Computed values

Compound & Symmetry & Method & Magnetization [T] \\
\hline
InCeCs$_{2}$Br$_{6}$ & Pmmn, #59 & r2SCAN+U & 0.026 \\
RbMnTiCl6 & C2/c & r2SCAN+U+rVV10 & 0.27 \\
PuTl$_{2}$NaI$_{6}$ & R3, #146 & r2SCAN+rVV10 & 0.14 \\
Na4Ni5(PO4)2(P2O7)2 & P21/c & r2SCAN+U & 0.055 \\